Crystal  Symmetry  Method  Vibrational Helmholtz energy A$_{vib}$ at 50 K [meV/atom]  Vibrational Helmholtz energy A$_{vib}$ at 100 K [meV/atom]  Vibrational Helmholtz energy A$_{vib}$ at 200 K [meV/atom]  Vibrational Helmholtz energy A$_{vib}$ at 298 K [meV/atom]  Vibrational Helmholtz energy A$_{vib}$ at 600 K [meV/atom]  Vibrational Helmholtz energy A$_{vib}$ at 1000 K [meV/atom]
CrO$_7$P$_2$Zn  P-1  r2SCAN+U  90  89  81  66  -9  -161
LiCoAs  P4/nmm  r²SCAN  42  40  27  4  -107  -313